Simulation summary

Within transition-state theory on rev-vdW-DF2//r2SCAN+rVV10, trichloro(cyclopentadienyl)hafnium adsorbed on a full inhibitor layer of acetylacetone (enol) (bound by Hacac + NH2* → C5H7O2* + NH3; 3.4 per nm²), less one molecule per cell, on amorphous Si3N4 with 4.3×10¹⁴ cm⁻² NH2 and 4.3×10¹⁴ cm⁻² NH (1.16 nm² slab cell, gas phase at 10 Pa) (remark: not checked against measurements; one patch of a glass that a learned potential made; the slab has a lower form; with estimated vibrations) is found to have a base-10 logarithm of the equilibrium fractional coverage of the intact adsorbate at 250 °C, without reactions of -8.0.
Ga on In's site in bixbyite In2O3 in Ia-3 (on the In site with 6 O neighbours at a mean 2.18 Å, net spin 1 μB at charge +1 and 0 μB at charge 0) was studied in DD-r2SCAN (remark: from an extrapolated curve; such barriers missed their lab check, and real ones can be far lower), where its Marcus activation energy for electron capture by the defect in charge state +1 equals 0.55 eV.
A C atom (in C5H9N2, which has no bond to the surface; bonded to 3 H and N; one of 2 alike) of reacted 1,3-dimethylimidazol-2-ylidene (turned into C5H9N2 (with H from the slab, with no bond to the surface)) on 4H-SiC(0001):OH (all top Si atoms singly terminated) (adsorbate coverage of 1.02 per nm²) was studied in HSE06 ΔSCF on r2SCAN+rVV10 geometries (remark: an idealized termination; other products may be lower), where its BE(C 1s) relative to E_vac of the surface prior to adsorption (single-line experimental calibration) equals 292.38 eV and its carbon 1s core-electron binding energy shift (ΔCEBE) from the same level in the substrate equals 4.52 eV.
gaseous WOCl4(AsH3) (name: (arsine)tetrachlorooxotungsten) was studied in B2GP-PLYP-D3(BJ)//ωB97X-D3(BJ) (remark: not checked against measurements), where its ionization energy without geometry relaxation equals 10.22 eV, its EA_vert equals 3.05 eV, its AEA equals 3.32 eV and its negative-ion vertical detachment energy equals 3.49 eV.
the formation of Al(N(CH3)3)* and H* from AlH(N(CH3)3)* on the (110) face of molybdenum was studied in optB88-vdW//rev-vdW-DF2 (remark: this method puts whole depositions too far uphill), where its reaction energy E_rxn, non-interacting separate adsorbates equals -0.18 eV.
gaseous TeCl(NEtMe) (name: chloro(ethylmethylamido)tellurium) was studied in B2GP-PLYP-D3(BJ)//ωB97X-D3(BJ) (remark: not checked against measurements), where its ionization energy without geometry relaxation equals 8.15 eV, its EA_vert equals 0.15 eV, its AEA equals 1.50 eV and its negative-ion vertical detachment energy equals 2.85 eV.
Within HSE, an O vacancy with added H near the interface of nitrided SiO2 on the polar faces of 4H-SiC (0.9 Å into the amorphous SiO2 from interface 1, the Si face, (0001), of 4H-SiC against nitrided SiO2) (remark: one site in one model; this method missed its lab check) is found to have a Fermi-contact term A_iso for Si-29, atom of highest spin density, q = 0 of -593.6 MHz.
Within ωB97X-D3(BJ), gaseous GaF2I⁻ (doublet, anion of: difluoroiodogallium) is found to have a zero-point energy of 0.110 eV.
Within ωB97M-V//ωB97X-D3(BJ), the gas-phase dissociation Ni(CO)3(OH2)⁻ (in loosely held pieces) → Ni(CO)2(OH2)⁻ (as loosely held pieces) + CO (remark: not checked against measurements; the double hybrid and the other functionals disagree) is found to have a 0 K dissociation energy of 1.65 eV.
Within PBEsol on HSE06 geometries, a single vacancy neighboring a substitutional B impurity in silicon (Si) (charge -1, spin 1, about C3v symmetry, nucleus: Si with 4 Si at 2.36 to 2.37 Å, 3.97 Å from the atom with the most spin, mean of 3 alike) (remark: the isotropic part lacks core polarization) is found to have an isotropic part of the ²⁹Si hyperfine tensor of -9.85 MHz and a ²⁹Si anisotropic hyperfine parameter b (with A∥ = a + 2b) of -1.61 MHz.
Within HSE06 on r2SCAN geometries, a Zn atom (bonded to 4 O; 2.47 Å from the defect) at interstitial H (charge +1; as a hydroxyl; nearest metals Ga at 2.4 Å, Zn at 2.5 Å, Zn at 2.6 Å, In at 2.9 Å and Zn at 2.9 Å) in amorphous InGaZnO4 (cooled at 270 K/ps) (remark: such values missed their lab check; a learned potential made the glass; includes a lasting rearrangement of the glass) is found to have a ⁶⁷Zn quadrupolar coupling constant C_Q of -17.5 MHz.
the reaction MnI(CO)(g) → Mn(CO)(g) + I(g) was studied in CCSD(T)//ωB97X-D3(BJ) (remark: not checked against measurements; spin-contaminated; a ligand is only loosely held, with no true bond), where its bond dissociation energy (BDE) at 0 K equals 2.55 eV.
Interstitial Ti in greenockite (cadmium sulfide) was studied in HSE (remark: a lower state may be missing; this method missed its lab check on levels), where its zero-phonon transition energy for electron capture by the q = +3 defect equals 1.54 eV, its relaxation energy for electron capture in charge state +3 equals 0.49 eV, its average phonon energy for electron capture in charge state +3 equals 33 meV, its lower bound on the Huang–Rhys factor S for electron capture in charge state +3 equals 14.9, its classical ΔE_b for nonradiative electron capture at charge +3 equals 0.57 eV and its PL peak position for radiative electron capture by the +3 charge state equals 1.05 eV.
Within HSE06 on r2SCAN geometries, the extrinsic-type stacking fault on the (0001) plane of hexagonal zinc oxide (ZnO) in P63mc (remark: not checked against measurements) is found to have a fault energy per unit area of 123 mJ/m².
Within r2SCAN+rVV10, Hf0.5Zr0.5O2 with the monoclinic P21/c structure, Ca acceptors on 6.25% of the cation sublattice, O-site vacancies (3.12%) providing charge compensation (epitaxially strained to the (001) plane of the polar phase at -2% biaxial strain, in its own lowest-energy orientation, single Hf15Zr15Ca2O62 SQS) is found to have an effective coordination number of calcium of 5.6, a mean Ca bond length of 2.260 Å, an effective coordination number of hafnium of 6.5, a mean Hf bond length of 2.104 Å, an effective coordination number of zirconium of 6.4 and a mean Zr bond length of 2.115 Å.
Within GGA-PBEsol, Rh2 cluster on defective freestanding 1L-MoS2, with 1 of every 16 top-face S atoms missing (lowest-lying isomer found, unreacted with the support) (remark: the same calculation in r2SCAN+rVV10 missed its lab check; each separated part has a vacancy of its own) is found to have an average adatom–adatom binding energy per atom of the cluster, isolated-adatom reference (positive = attractive) of -0.38 eV and a detachment energy of one atom to an isolated adatom of -0.77 eV.
An O atom (neighbours In at 2.11 Å (which has 5 O), In at 2.30 Å (6 O), In at 2.31 Å (6 O), Zn at 2.45 Å (5 O)) in amorphous In-Zn oxide (In:Zn = 1:1) (defect-free, quenched sample 2, 1 eV broadening, energy scale calibrated to ZnO's measured peak) was studied in r2SCAN with a full core hole (remark: not checked against measurements; a learned potential made the glass), where its O K-edge σ_abs at peak 1 of 2 equals 0.99 Mb and its X-ray absorption cross-section σ at the 2nd of 2 O K-edge peaks equals 0.92 Mb.
a Pbcn ZrO2 (110) slab in vacuum (4 cation layers) (H2O adsorbed on both surfaces at 3 per 39 Å² each, indexed to lattice parameters 5.0, 5.6 and 5.2 Å) was studied in one-shot HSE06 on r2SCAN+rVV10 orbitals and geometries (remark: not checked against measurements; the Pbcn crystal isn't quite a minimum; it may have no barrier to the lower form; only metastable), where its energy above the monoclinic bulk (space group P21/c), with H2O referenced to the free molecule at 0 K equals 49.5 meV per cation.
Within r²SCAN, H_i migration in tetragonal titanium aluminide (TiAl) in P4/mmm (H adjacent to 1 Al and 2 Ti at the highest saddle for diffusion parallel to the (001) plane) (remark: run without spin, though r2SCAN would give the crystal moments) is found to have a vibrational quantum of H for the lower of two modes orthogonal to the reaction coordinate (rigid host) of 182 meV and an energy ħω of the higher of the two H modes transverse to the diffusion path (frozen lattice) of 232 meV.
Within PBEsol ΔSCF on r2SCAN+rVV10 geometries, a Hf atom (bonded to 4 I, and to 2 O of the surface) of intact adsorbed HfI4 on amorphous HfO2 with 6.7 OH groups/nm² (adsorbate coverage of 0.84 per nm²) (remark: its lab check passed, but had no case like this; one small patch, and a learned potential made the glass; its calibration, in a metal, may not carry over; less sure for a transition metal in a compound) is found to have a BE(Hf 4f7/2) relative to E_vac of the surface prior to adsorption (single-line experimental calibration) of 20.98 eV.
Within ωB97X-D3(BJ), gaseous CHClBrI⁺ (doublet, rearranged, cation of: bromochloroiodomethane) is found to have a H Hirshfeld spin population of 0.00, a Cl Hirshfeld spin population of 0.00, a Br Hirshfeld spin population of 0.35 and an I Hirshfeld spin population of 0.64.
Within DD-PBE0, F on O's site in amorphous In-Zn oxide (In:Zn = 1:5) (at an O site originally bonded to Zn at 1.96 Å, Zn at 1.99 Å, Zn at 2.01 Å, Zn at 2.09 Å) (remark: a learned potential made the glass; not checked against measurements; one site in one model; includes a lasting rearrangement of the glass) is found to have a (+/−) charge transition level below the CBM of -0.68 eV.
Within PBEsol + Boltzmann transport with a constant mean free path, koutekite (Cu5As2) (geometry optimized at the r²SCAN level, axis convention c < a < b) (remark: not checked against measurements) is found to have a transverse Lorentz-force magnetoresistance Δρ/ρ (mean over three axes, B × MFP = 100 T nm) of 3.0 %, a transverse Lorentz-force magnetoresistance Δρ/ρ (mean over three axes, B × MFP = 1000 T nm) of 67 %, a longitudinal orbital MR (three-axis average, field × mean free path = 100 T nm) of 2.4 % and a longitudinal orbital MR (three-axis average, field × mean free path = 1000 T nm) of 40 %.
dissociative electron ionisation of an isolated IrH(PF3)2 molecule into IrH(PF3)⁺, neutral PF3 and 2 outgoing electrons was studied in r2SCAN-D4//ωB97X-D3(BJ) (remark: not checked against measurements), where its thermodynamic energy threshold E_thr at 0 K equals 10.10 eV.
Within rev-vdW-DF2, *CH3C(O)CHC(O)CH2O → *CH3C(O)CHC(CH2)O + *O over Cu(111) (remark: this method missed its lab check) is found to have a forward activation barrier from the adsorbed reactant of 0.96 eV.
a Ga dangling bond (backed by three N) with added H near the interface of Al2O3 on Al0.25Ga0.75N(0001) (0.8 Å into the Al0.25Ga0.75N from interface 1, the Ga face, (0001), of Al0.25Ga0.75N against Al2O3) was studied in HSE (remark: one site in one model; a lower structure may be missing; the passivant doesn't stay bonded at the defect; the defect moves or rebonds away from this site; not checked against measurements), where its energy gain on capture of a free H atom (positive if bound) without change of the charge state +1 equals 0.98 eV and its H binding energy E_b (free-atom reference, E_F at the Al0.25Ga0.75N VBM, positive = bound) equals 3.26 eV.
the cross-layer P_SeV_Se complex in suspended monolayer 2H-WSe2 was studied in HSE (remark: not checked against measurements), where its formation energy when neutral (from black P and solid Se) equals 4.28 eV.
dissociation of adsorbed SiHI3 into SiHI2* and I* on Si-terminated CoSi2(111) was studied in harmonic transition-state theory on optB88-vdW//rev-vdW-DF2 (remark: the same calculation in rev-vdW-DF2 missed its lab check on barriers), where its log10 of the rate constant of the forward reaction in s⁻¹ at 200 °C equals 7.9, its log10 of the rate constant of the forward reaction in s⁻¹ at 300 °C equals 8.8, its log10 of the rate constant of the forward reaction in s⁻¹ at 400 °C equals 9.4, its log10 of the reverse rate constant in s⁻¹ at 300 °C, per site at unit coverages equals -2.0 and its log10 of the reaction probability per incident gas molecule at 300 °C equals -2.0.
A free-standing 1.89 nm thick (111) film of Al3Sc in Pm-3m (8 atomic layers, with 3.5 H atoms/nm² adsorbed in an ordered layer on the top face, 300 K, current along [10-1], by projection on atomic spheres) was studied in r²SCAN, where its proportion of the total ballistic conductance G_bal in the hydrogen adlayer equals 0.3 %, its proportion of the total ballistic conductance G_bal on the Al and Sc atoms of plane 1 from the top equals 13.6 %, its proportion of the total ballistic conductance G_bal on the Al and Sc atoms of plane 2 from the top equals 12.9 %, its proportion of the total ballistic conductance G_bal on the Al and Sc atoms of plane 3 from the top equals 9.6 %, its proportion of the total ballistic conductance G_bal on the Al and Sc atoms of plane 4 from the top equals 10.7 % and its proportion of the total ballistic conductance G_bal on the Al and Sc atoms of plane 5 from the top equals 10.8 %.
Within HSE06 on r2SCAN+rVV10 geometries, Ce-alloyed polar Pca2₁ Hf0.5Zr0.5O2 with Ce on 6.25% of cation sites (epitaxially strained to the (111) plane of the polar phase at -1% biaxial strain, in its own lowest-energy orientation, single Hf15Zr15Ce2O64 SQS) (remark: not checked against measurements) is found to have an energy relative to the polar orthorhombic Pca2_1 film of 0.0 meV per formula unit.
the gas-phase proton-transfer reaction NbCl5 + H2O2 → Nb(OOH)Cl4 + HCl was studied in PBE0-D3(BJ)//ωB97X-D3(BJ) (remark: the same calculation in ωB97M-V missed its lab check on activation energies), where its enthalpy barrier at 298 K with respect to the free reactants on the singlet potential energy surface equals 11.6 kJ mol⁻¹.
An O atom (bonded to 1 In, 2 Ga and 1 Zn; 2.84 Å from the defect) at an O vacancy holding two H (charge +2; as one H on metal and a hydroxyl; the missing O was bonded to 2 In and 2 Ga; nearest metals Ga at 1.8 Å, Ga at 2.2 Å, In at 2.4 Å, In at 2.5 Å and Zn at 3.5 Å) in amorphous In-Ga-Zn-O (In:Ga:Zn = 4:2:3) was studied in HSE06 on r2SCAN geometries (remark: such values missed their lab check; a learned potential made the glass), where its ¹⁷O quadrupole coupling constant (C_Q) equals -3.10 MHz.